Calculated properties

Crystal; Case; Theory; Remark; Result
a-InGaZnO₄ at a low density of 5.53 g/cm³; "Zn atom (bonded to 5 O; to 4 O without the defect; 3.54 Å from the defect) at an O vacancy (charge +2; the missing O was bonded to 3 In and 1 Ga; nearest metals Ga at 2.1 Å, In at 2.4 Å, In at 2.4 Å, In at 2.6 Å and In at 3.1 Å)"; r²SCAN; "such values missed their lab check; a learned potential made the glass"; "quadrupole coupling C_Q of ⁶⁷Zn -26.1 MHz; field-gradient asymmetry η 0.32"
a-InZnO (In:Zn = 1:3); "Zn atom (bonded to 4 O; 3.96 Å from the defect) at interstitial H (charge -1; as a hydroxyl; nearest metals Zn at 2.2 Å, Zn at 2.3 Å, In at 2.5 Å, In at 2.6 Å and In at 2.6 Å)"; LAK on r2SCAN geometries; "such values missed their lab check; a learned potential made the glass; it may ionize in a larger cell; metals trap two of the electrons, and in HSE06 such forms are almost never as stable as charge +1; includes a lasting rearrangement of the glass"; quadrupole coupling C_Q of ⁶⁷Zn 18.4 MHz
amorphous In-Ga-Zn oxide (In:Ga:Zn = 1:3:6); "Zn atom (bonded to 4 O; 2.89 Å from the defect) at an O vacancy holding one H (charge -1; as H on metal; the missing O was bonded to 1 Ga and 3 Zn; nearest metals Zn at 1.4 Å, Zn at 1.4 Å, Zn at 1.6 Å, Zn at 3.4 Å and Zn at 3.4 Å)"; r²SCAN; "such values missed their lab check; a learned potential made the glass; metals trap two of the electrons, and in HSE06 such forms are almost never as stable as charge +1; the sign means little, as η is near 1"; "quadrupole coupling C_Q of ⁶⁷Zn 35.5 MHz; field-gradient asymmetry η 0.94"
a-InZnO (In:Zn = 1:1); "Zn atom (bonded to 4 O; 2.23 Å from the defect) at an O vacancy (charge +2; the missing O was bonded to 1 In and 3 Zn; nearest metals Zn at 1.9 Å, In at 2.1 Å, Zn at 2.2 Å, Zn at 3.1 Å and Zn at 3.2 Å)"; LAK on r2SCAN geometries; "such values missed their lab check; a learned potential made the glass"; quadrupole coupling C_Q of ⁶⁷Zn 32.0 MHz
amorphous In-Ga-Zn oxide (In:Ga:Zn = 1:1:2); Zn atom (bonded to 4 O at 1.91 to 2.08 Å), defect-free, quenched sample 3; HSE06 on r2SCAN geometries; "such values missed their lab check; a learned potential made the glass; the sign means little, as η is near 1"; quadrupole coupling C_Q of ⁶⁷Zn 18.5 MHz
non-crystalline In–Ga–Zn oxide with [In]:[Ga]:[Zn] = 1:4:1; "Zn atom (bonded to 4 O; 2.91 Å from the defect) at an O vacancy holding one H (charge -1; as H on metal; the missing O was bonded to 1 In and 2 Ga; nearest metals Ga at 1.5 Å, In at 1.6 Å, Ga at 2.3 Å, Ga at 3.3 Å and Zn at 3.6 Å)"; LAK on r2SCAN geometries; "such values missed their lab check; a learned potential made the glass; metals trap two of the electrons, and in HSE06 such forms are almost never as stable as charge +1"; quadrupole coupling C_Q of ⁶⁷Zn -22.2 MHz